DFT results

We ran DFT-PBEsol on the (10-10) surface of TaRuCo in P63/mmc (14.6 Å film) and found that its avg. NN distance r_NN is 2.447 Å, its separation of the film's two opposite outermost atomic planes is 13.22 Å and its minimum distance between any two atoms is 2.256 Å. When a neutral F interstitial in K2NaCrF6 in Fm-3m (30-atom cell) is calculated with PBEsol+U (remark: doubtful), the calculated largest gap near E_F is 1.806 eV. We ran DFT-r2SCAN on the trigonal SrVZnF6(11-20) surface in P312, no. 149 (10.8 Å film) and found that its CBM depth below vacuum is 2.5 eV. When triclinic V4Ga3Si5 in P1, no. 1 is calculated with mBEEF, the calculated E_g is 0.0 eV. We ran DFT-HSE06 on a Zr-on-Ti substitution in tetragonal HfTiN2O in I4mm, no. 107 (1 in 5) (remark: doubtful: it includes the strain energy of another functional's geometry) and found that its substitutional energy is -0.5 eV. When orthorhombic MnIr5 in Cmmm, no. 65 is calculated with SevenNet-l3i5 (machine-learned potential), the atomic volume is 14 A^3/atom. When the orthorhombic AgCuNiSn(100) surface in Ama2, no. 40 (8.7 Å film) is calculated with HSEsol, the density of states within about 0.2 eV of the Fermi energy is 0.306 states/eV per atom. When a neutral Ga-on-As antisite defect (site 1 of 6) in rhombohedral Ga6AlAs6Sb in R3m, no. 160 (42-atom cell, from the pure elements) is calculated with r²SCAN+D3(BJ) (remark: doubtful), the formation enthalpy is 2.0 eV.